PtF4 in Cmce / r2SCAN+rVV10 / E_coh (SOC): 3.24 eV/atom
HfNa2Si2O7 in P-1 / r2SCAN / E_coh (SOC): 6.14 eV/atom
TaP4S4Cl5 in P-1 / r2SCAN+rVV10 / E_coh (SOC): 3.71 eV/atom
AlFeCrHf in F-43m / r2SCAN / E_coh (SOC): 4.65 eV/atom
ordered Hf0.5Ti0.5O2 in P1 / r2SCAN / E_coh (SOC): 7.21 eV/atom
Hf3Mn2S8 in C2/m / r2SCAN / E_coh (SOC): 5.24 eV/atom
AlIrRuHf in F-43m / r2SCAN / E_coh (SOC): 6.57 eV/atom
C10H22PPt in P-1 / r2SCAN+rVV10 / E_coh (SOC): 4.19 eV/atom
ordered Na0.5Li0.5TaS2 in P-3m1 / r2SCAN / E_coh (SOC): 5.08 eV/atom
Na4LiOsO6 in C2/m / r2SCAN / E_coh (SOC): 4.22 eV/atom
K2PtS6H6 in P-3 / r2SCAN+rVV10 / E_coh (SOC): 3.17 eV/atom
Na4IrO5 in P-1 / r2SCAN / E_coh (SOC): 3.97 eV/atom
IrPtO4 in I41md / r2SCAN / E_coh (SOC): 4.61 eV/atom
TaCa2K3O6 in C2/m / r2SCAN / E_coh (SOC): 5.32 eV/atom
ordered Hf0.5Ti0.5MnIrAl in P-4m2 / r2SCAN / E_coh (SOC): 5.36 eV/atom
RbNa2TaO4 in I-42m / r2SCAN / E_coh (SOC): 5.17 eV/atom
PtRbH2Cl8 in P-1 / r2SCAN+rVV10 / E_coh (SOC): 2.65 eV/atom
Li3HfV2S6 in C2/m / r2SCAN / E_coh (SOC): 4.69 eV/atom
AlIrVTi in F-43m / r2SCAN / E_coh (SOC): 5.68 eV/atom
IrLi6O6 in R-3 / r2SCAN / E_coh (SOC): 4.30 eV/atom
monoclinic HfF4 / r2SCAN / E_coh (SOC): 5.97 eV/atom; vs observed: cohesive energy 5.97 eV per atom (heats of formation)
OsK4O6 in R-3c / r2SCAN / E_coh (SOC): 4.13 eV/atom
TaLu3O7 in Pnma / r2SCAN / E_coh (SOC): 7.27 eV/atom
W2AlCuO8 in P2/c / r2SCAN / E_coh (SOC): 6.04 eV/atom
FeWSi in F-43m / r2SCAN / E_coh (SOC): 5.76 eV/atom
HfMgF6 in R-3 / r2SCAN / E_coh (SOC): 5.62 eV/atom
WS8Cl6 in P-1 / r2SCAN+rVV10 / E_coh (SOC): 3.20 eV/atom
CuPtF6 in Cc / r2SCAN / E_coh (SOC): 3.46 eV/atom
Ni4TaB2 in Cmmm / r2SCAN / E_coh (SOC): 5.84 eV/atom
WO3 in P-421m / r2SCAN / E_coh (SOC): 6.32 eV/atom; vs observed: WO3 (P21/c): cohesive energy 2439.8 kJ/mol (enthalpy of atomisation at 298.15 K)
OsCa2O6 in P42/mnm / r2SCAN / E_coh (SOC): 5.28 eV/atom
Ta2La3O2N5 in I4/mmm / r2SCAN / E_coh (SOC): 6.83 eV/atom